Simulation summary

Mo_3 cluster on 1L-MoTe<sub>2</sub>, lowest-lying isomer found, unreacted with the support by r2SCAN+rVV10 (remark: this method missed its lab check; the flat form isn't level) → energy per atom relative to the bulk metal 3.60 eV, binding energy per atom against free atoms (positive if bound) 2.39 eV
5-atom Cu cluster on Si(100)-(2×1):H with one H on each dimer atom, lowest-lying isomer found, unreacted with the support by rev-vdW-DF2 (remark: the same calculation in r2SCAN+rVV10 missed its lab check; rests on an intact structure that is metastable against reacting with the surface) → energy per atom relative to the bulk metal 1.17 eV, binding energy per atom against free atoms (positive if bound) 2.43 eV, energy to split into adsorbed clusters of 3 and 2 atoms 1.08 eV
Pd_6 cluster on 1L-MoS<sub>2</sub>, lowest-lying isomer found, unreacted with the support by r2SCAN+rVV10 (remark: this method missed its lab check; this method wrongly makes the bulk metal magnetic) → energy per atom relative to the bulk metal 1.49 eV
cluster of 3 Rh atoms on α-cristobalite SiO<sub>2</sub>(101) terminated by 2.4 OSi(CH3)3 and 2.4 OH groups per square nanometer, lowest-lying isomer found, unreacted with the support by rev-vdW-DF2 (remark: the same calculation in r2SCAN+rVV10 missed its lab check; may include a change of the surface itself; an atom lies within the surface; rests on an intact structure that is metastable against reacting with the surface; the flat form isn't level) → energy per atom relative to the bulk metal 3.23 eV, binding energy per atom against free atoms (positive if bound) 2.89 eV